Computed values

When a Ge-for-Al substitution in a sheet of aluminum trichloride (25% Ge-doped) is calculated with GGA-PBE, the separation of the outermost nuclei along the surface normal is 2.783 Å, the mean distance between the dopant and its 6 nearest neighbours is 2.493 Å and the per-atom area change ΔA/A_0 is 3.303 %. We ran GGA-PBE on a neutral Te vacancy in a sheet of Sc2Se2Te (35-atom supercell) and found that its separation of the outermost nuclei along the surface normal is 6.488 Å, its average outward displacement of the defect's nearest neighbors is 0.197 Å and its largest host-atom relaxation distance is 0.201 Å. When a neutral Hf vacancy (7-fold site) in a sheet of ordered HfTe1.5S1.5 (with +1% equibiaxial in-plane strain applied to a 32-atom cell) is calculated with GGA-PBEsol, the separation of the outermost nuclei along the surface normal is 6.506 Å, the average outward displacement of the defect's nearest neighbors is -0.222 Å and the largest host-atom relaxation distance is 1.117 Å. We ran GGA-PBEsol on a (111) thin film of strontium difluoride (~10 Å thick) (remark: doubtful) and found that its separation of the outermost nuclei along the surface normal is 8.291 Å. We ran rev-vdW-DF2 on a sheet of rhombohedral graphite (C) [R-3m] (3 layers) (remark: doubtful: differences from other cells or methods may come from unequal k-meshes, smearings or other settings) and found that its separation of the outermost nuclei along the surface normal is 6.658 Å and its mean interlayer distance is 3.329 Å. We ran GGA-PBE on a (111) thin film of titanium(II) hydride (thickness ≈ 8 Å, Cl substituted for the outermost H) and found that its separation of the outermost nuclei along the surface normal is 8.561 Å and its distance from a substituted site to the nearest host atom in the film is 2.433 Å. When a neutral Te vacancy (6-fold site) in a sheet of Sc2SeTe2 (35-atom supercell) is calculated with GGA-PBEsol, the separation of the outermost nuclei along the surface normal is 6.659 Å, the average outward displacement of the defect's nearest neighbors is 0.017 Å and the largest host-atom relaxation distance is 0.071 Å. We ran GGA-PBEsol on As substituting for Se (next to 3 Zn) in a sheet of ZnBi2Se4 (6.25% As) and found that its separation of the outermost nuclei along the surface normal is 9.918 Å, its mean distance between the dopant and its 3 nearest neighbours is 2.596 Å and its per-atom area change ΔA/A_0 is -0.083 %. When a neutral S vacancy (site 1 of 5) in a sheet of Ga4In2S5Se (36-atom supercell) is calculated with r²SCAN, the separation of the outermost nuclei along the surface normal is 5.133 Å, the average outward displacement of the defect's nearest neighbors is -0.162 Å and the largest host-atom relaxation distance is 0.382 Å. We ran GGA-PBE on an As-for-Se substitution in a sheet of vanadium(IV) selenide (12.5% As-doped) and found that its separation of the outermost nuclei along the surface normal is 3.238 Å, its mean distance between the dopant and its 3 nearest neighbours is 2.523 Å and its per-atom area change ΔA/A_0 is -1.233 %. When a sheet of H5As3O10 [P-1] (1 layer) is calculated with rev-vdW-DF2, the separation of the outermost nuclei along the surface normal is 5.877 Å, the cell parameter a is 4.657 Å and the length of lattice vector b is 7.226 Å. When a neutral Te-on-Se antisite defect (site 1 of 3) in a sheet of ordered PtSe1.5Te0.5 (24-atom supercell) is calculated with GGA-PBE, the separation of the outermost nuclei along the surface normal is 9.245 Å, the average outward displacement of the defect's nearest neighbors is -0.024 Å and the largest host-atom relaxation distance is 0.100 Å. When an In-for-W substitution in a sheet of tungsten(IV) telluride (8.33% In-doped) is calculated with GGA-PBE, the separation of the outermost nuclei along the surface normal is 3.707 Å, the mean distance between the dopant and its 6 nearest neighbours is 2.960 Å and the per-atom area change ΔA/A_0 is 3.081 %. We ran GGA-PBEsol on a (111) thin film of lanthanum dihydride (thickness ≈ 10 Å, I substituted for the outermost H) and found that its separation of the outermost nuclei along the surface normal is 10.76 Å and its distance from a substituted site to the nearest host atom in the film is 3.188 Å. We ran GGA-PBEsol on a neutral Ge-on-Sn antisite (next to 3 S and 3 Se) in a sheet of Sn2GeS2Se4 (27-atom cell) and found that its separation of the outermost nuclei along the surface normal is 3.175 Å, its average outward displacement of the defect's nearest neighbors is -0.117 Å and its largest host-atom relaxation distance is 0.143 Å. We ran GGA-PBEsol on a neutral Pt vacancy in a sheet of HfPtSe2Te2 (36-atom supercell) and found that its separation of the outermost nuclei along the surface normal is 4.191 Å, its average outward displacement of the defect's nearest neighbors is 0.080 Å and its largest host-atom relaxation distance is 0.779 Å. We ran r²SCAN on a Bi-for-Mo substitution (next to 4 S and 2 Se) in a sheet of MoSSe (25% Bi-doped) and found that its separation of the outermost nuclei along the surface normal is 3.355 Å, its mean distance between the dopant and its 6 nearest neighbours is 2.723 Å and its per-atom area change ΔA/A_0 is 14.98 %. We ran GGA-PBEsol on a neutral Te vacancy (next to 3 Sc) in a sheet of SbScSeTe2 (35-atom supercell) and found that its separation of the outermost nuclei along the surface normal is 6.921 Å, its average outward displacement of the defect's nearest neighbors is 0.281 Å and its largest host-atom relaxation distance is 0.287 Å. We ran GGA-PBE on a Cl-for-Se substitution (next to 2 Hf and 1 Ti) in a sheet of ordered Hf0.5Ti0.5Se2 (6.25% Cl-doped) and found that its separation of the outermost nuclei along the surface normal is 3.243 Å, its mean distance between the dopant and its 3 nearest neighbours is 2.681 Å and its per-atom area change ΔA/A_0 is -0.008 %. We ran GGA-PBEsol on a neutral S vacancy (next to 1 Hf and 2 Sn) in a sheet of Hf2S6Sn (27-atom supercell) and found that its separation of the outermost nuclei along the surface normal is 3.335 Å, its average outward displacement of the defect's nearest neighbors is 0.094 Å and its largest host-atom relaxation distance is 0.501 Å. We ran GGA-PBEsol on a neutral Te vacancy in a sheet of ordered AlTe0.5Se0.5 (36-atom supercell) and found that its separation of the outermost nuclei along the surface normal is 5.451 Å, its average outward displacement of the defect's nearest neighbors is -0.407 Å and its largest host-atom relaxation distance is 0.503 Å. We ran GGA-PBE on a neutral S vacancy (next to 5 Bi and 1 Sb) in a sheet of Bi3S3SbTe3 (20-atom supercell) and found that its separation of the outermost nuclei along the surface normal is 7.131 Å, its average outward displacement of the defect's nearest neighbors is -0.104 Å and its largest host-atom relaxation distance is 0.183 Å. When a neutral Cl vacancy in a sheet of chromium(III) oxide chloride (24-atom supercell) is calculated with GGA-PBEsol, the separation of the outermost nuclei along the surface normal is 5.086 Å, the average outward displacement of the defect's nearest neighbors is 0.011 Å and the largest host-atom relaxation distance is 0.091 Å. When a P-for-Se substitution in a sheet of niobium(IV) selenide (+0.5% in-plane biaxial strain, 12.5% P doping) is calculated with GGA-PBEsol, the separation of the outermost nuclei along the surface normal is 3.435 Å, the mean distance between the dopant and its 3 nearest neighbours is 2.412 Å and the per-atom area change ΔA/A_0 is 0.000 %. We ran GGA-PBEsol on a neutral Ga vacancy (next to 1 Ga and 3 Te) in a sheet of ordered GaTe0.5Se0.5 (36-atom supercell) and found that its separation of the outermost nuclei along the surface normal is 4.947 Å, its average outward displacement of the defect's nearest neighbors is -0.111 Å and its largest host-atom relaxation distance is 0.490 Å. We ran GGA-PBEsol on Sb substituting for Mo in a sheet of TaMoS4 (25% Sb) and found that its separation of the outermost nuclei along the surface normal is 3.168 Å, its mean distance between the dopant and its 6 nearest neighbours is 2.610 Å and its per-atom area change ΔA/A_0 is 3.012 %. When a neutral Hf vacancy in a sheet of hafnium nitride iodide (with -2% equibiaxial in-plane strain applied to a 24-atom cell) is calculated with GGA-PBEsol, the separation of the outermost nuclei along the surface normal is 7.261 Å, the average outward displacement of the defect's nearest neighbors is 0.159 Å and the largest host-atom relaxation distance is 0.190 Å. We ran GGA-PBEsol on an I-for-Te substitution in a sheet of HfSeTe (8.33% I-doped) and found that its separation of the outermost nuclei along the surface normal is 3.393 Å, its mean distance between the dopant and its 3 nearest neighbours is 2.958 Å and its per-atom area change ΔA/A_0 is -0.335 %. We ran GGA-PBEsol on a neutral Se vacancy (site 1 of 3) in a sheet of ordered GeS0.5Se1.5 (36-atom supercell) and found that its separation of the outermost nuclei along the surface normal is 3.181 Å, its average outward displacement of the defect's nearest neighbors is 0.281 Å and its largest host-atom relaxation distance is 0.289 Å. We ran r²SCAN on a neutral Te vacancy (site 8 of 9) in a sheet of Bi2Sb4Te9 (30-atom supercell) and found that its separation of the outermost nuclei along the surface normal is 7.493 Å, its average outward displacement of the defect's nearest neighbors is -0.112 Å and its largest host-atom relaxation distance is 0.449 Å. When a neutral Se vacancy in a sheet of SeTeW (36-atom supercell) is calculated with GGA-PBEsol, the separation of the outermost nuclei along the surface normal is 3.705 Å, the average outward displacement of the defect's nearest neighbors is -0.073 Å and the largest host-atom relaxation distance is 0.184 Å. We ran PBE+D3(BJ) on a freestanding sheet of brucite H2MgO2 (N = 5 layers) and found that its separation of the outermost nuclei along the surface normal is 22.40 Å and its mean interlayer distance is 4.598 Å.